Computed values

According to PET-OMAD-S (machine-learned potential), SnF2 [Fm-3m] has a structural energy difference relative to the P41212 form of 62.80 meV/atom.
According to PBE, Na4SiGeO6 [Cm, no. 8] (pressurized to 9 GPa) has a computed band gap of 3.75 eV.